MgZr3 [I4/mmm, #139], -0.75% biaxial strain in the (001) plane by DFT (r2SCAN) -> unit-cell edge length a 4.405 Å, cell length c 9.199 Å, density ρ 5.545 g cm⁻³, avg. NN distance r_NN 3.115 Å, d_min(Mg–first shell) 3.115 Å, d_max from Mg to its first coordination shell 3.184 Å
Cu2HfS4Zn [I-42m, #121] by DFT (r2SCAN) -> unit-cell edge length a 5.450 Å, cell length c 10.62 Å, density ρ 5.256 g cm⁻³, avg. NN distance r_NN 2.324 Å, d_min(S–first shell) 2.307 Å, d_max from S to its first coordination shell 2.409 Å